We ran PBEsol on Hg$_3$Zn$_3$S$_4$Te$_2$ (space group P3m1, trigonal) and found that its formation energy is -0.34 eV/atom.

We ran GAM on Ti3TaIn2C2 (space group P3m1) and found that its formation energy is -0.33 eV/atom.

When NbWMo2 (space group Fm-3m) is calculated with HSE06 (remark: doubtful: it includes the strain energy of another functional's geometry), the formation energy is -0.11 eV/atom.

When CaScTl$_6$ (space group P4/mmm, tetragonal) is calculated with TPSS, the density of states within about 0.2 eV of the Fermi level is 0.668 states/eV per atom.

When Ti$_8$PdAuZn$_2$ (space group I4/mmm, tetragonal) is calculated with PBEsol, the elastic constant C33 is 156.1 GPa, the elastic constant C44 is 101.9 GPa, the Poisson's ratio (Hill average) is 0.320, the longitudinal speed of sound in a polycrystal is 5.442 km/s, the transverse speed of sound in a polycrystal is 2.801 km/s and the elastic Debye temperature is 371.7 K.

We ran HSE06 on SrAg$_2$Al$_2$ (space group P4/nmm, tetragonal) and found that its lowest optical phonon at the zone centre (negative if imaginary) is 57.61 cm⁻¹.

When Sr2ScO3F (space group P4/nmm) is calculated with r²SCAN, the volume is 15.1 Å³/atom.

We ran MACE-MPA-0 (machine-learned potential) on Zr2Zn3Ga (space group Fmmm) and found that its volume is 17.4 Å³/atom.

When Hg$_3$Zn$_2$S$_5$ (space group R3m, rhombohedral) (at the lattice parameters of Hg$_3$Zn$_2$Se$_5$) is calculated with HSE06, the calculated band gap is 0.71 eV.

When YSc$_2$AlN$_4$ (space group C2/m, monoclinic) is calculated with r²SCAN, the electron effective mass is 0.32 m_e.

When RaMnSO$_6$ (space group P312, trigonal) (under 6 GPa) is calculated with HSE12s, the magnetic moment is 0.33 μB/atom.

We ran r²SCAN0 on C14H10Br4FeS9 (space group P-1) (at 4 GPa) and found that its magnetic moment is 0.13 μB/atom.

We ran PET-OMat-S (machine-learned potential) on Mn$_2$Al$_3$Ga$_3$ (space group C222, orthorhombic) (biaxially strained by +2.4% in the (001) plane) and found that its volume is 14.8 Å³/atom.

We ran r²SCAN on Zn$_2$MoO$_4$ (space group C2/c, monoclinic) ([010] axis strained uniaxially by +2.4%) and found that its calculated band gap is 0.82 eV.

We ran MS1 on MgSc2O4 (space group Cmce) and found that its volume is 11.6 Å³/atom.

We ran r²SCAN on Pd$_5$Ge (space group C2/m, monoclinic) and found that its volume is 15.0 Å³/atom.

We ran PBEsol on MgHg$_3$SeTe$_3$ (space group P3m1, trigonal) and found that its density is 6.861 g/cm³, its mean distance to the nearest neighbour is 2.751 Å, its lattice constant a is 4.532 Å, its lattice constant c is 14.80 Å and its mean distance from the Hg site to its 4 nearest neighbours is 2.775 Å.

We ran HSEsol on MgCd$_3$Ga$_5$ (space group Fmm2, orthorhombic) (+2.4% [100]/[001] shear strain) and found that its calculated band gap is 0.00 eV.

We ran r²SCAN on CsCl-type GeTe and found that its density is 6.762 g/cm³, its mean distance to the nearest neighbour is 3.173 Å, its lattice constant a is 3.664 Å and its mean distance from the Ge site to its 8 nearest neighbours is 3.173 Å. Experiment gives GeTe (R3m) a density of 6.14 g/cm³.

We ran r²SCAN on MnFe$_3$Co$_2$Pt$_4$ (space group Pmm2, orthorhombic) (at the lattice parameters of MnFe$_3$Co$_2$Ni$_4$) and found that its density of states within about 0.2 eV of the Fermi level is 0.659 states/eV per atom, its spin polarisation near the Fermi level is -43.23 % and its largest spin moment on one atom is 3.128 μB.

When Sc$_2$SnTeSe$_4$ (space group P1, triclinic) is calculated with OFR2 (remark: doubtful), the electron effective mass is 0.78 m_e.

When BiNi2GaO6 (space group R3) is calculated with HSE06, the largest spin moment on one atom is 1.703 μB.

When PbCrF6 (space group I4/m) is calculated with MACE-MPA-0 (machine-learned potential) (remark: doubtful), the bulk modulus is 32 GPa.

We ran HSE06 on LaSiNbO$_6$ (space group P$\bar{3}$1c, trigonal) and found that its volume is 12.5 Å³/atom.